crystal; space group; system; functional; energy relative to the unstrained structure [meV/atom]; uniaxial stress (tension positive) [GPa]
Sn3Pb3S2Se4; No. 164; ε = +2.25% along [1-100], all other strain components zero; DFT-PBEsol; 3.819; 2.013